Calculated properties

At the detailed balance with unit sticking on r2SCAN+rVV10//rev-vdW-DF2 level, O₂* on Hf/N-terminated HfN(100) (remark: the same calculation in rev-vdW-DF2 missed its lab check on binding energies; the program warned about an electronic state) shows a log10 k_des(200 °C) in s⁻¹ of -30.4, a log10 k_des(300 °C) in s⁻¹ of -22.2 and a log10 k_des(400 °C) in s⁻¹ of -16.5. According to detailed balance with unit sticking on r2SCAN+rVV10//rev-vdW-DF2, SiH₃Br on tetragonal WSi₂(112) with Si termination (remark: the same calculation in rev-vdW-DF2 missed its lab check on binding energies) has a log10 k_des(200 °C) in s⁻¹ of 11.4, a log10 k_des(300 °C) in s⁻¹ of 12.0 and a log10 k_des(400 °C) in s⁻¹ of 12.3.